First-principles data

Within GGA-PBEsol, CSi8Sn [R3m, #160] is found to have a wavenumber of the lowest-lying optical phonon at the Brillouin zone centre (negative if imaginary) of 52.49 cm^-1. Within PET-MAD-S 1.6 (machine-learned potential), tetragonal N3Nb4 is found to have an atomic volume of 12.0 Å^3/atom. Ir6TaW [P-6m2, #187] was studied in PET-OMat-S (machine-learned potential), where its atomic volume equals 14.9 Å^3/atom. Within MACE-MPA-0 (machine-learned potential), O2Ru2S4Sr [C2, #5] (remark: doubtful: it relaxed to a cell whose proportions differ from the given one's by over 8%) is found to have an enthalpy of formation of -0.83 eV/atom.